Simulation summary

LuPt2Si2 (space group No. 129), substitutional Hf on the Lu site (Hf_Lu), site fraction 1/8 / DFT-LDA (remark: doubtful: it includes the strain energy of another functional's geometry) / substitutional energy 1.1 eV
TaRuRhGa (space group I-4m2), Ge substituting for Ga, 1 in 8 / BEEF-vdW (remark: doubtful: it includes the strain energy of another functional's geometry) / substitutional energy 0.5 eV
InAlAsSb (space group No. 156), substitutional Sn on the In site (Sn_In) (next to 1 As and 3 Sb), site fraction 1/8 / hybrid DFT (HSE06) (remark: doubtful) / substitutional energy 1.0 eV
SrPd2Ga5 (space group No. 71), substitutional Na on the Sr site (Na_Sr), site fraction 1/4 / DFT (r2SCAN) / substitutional energy 1.8 eV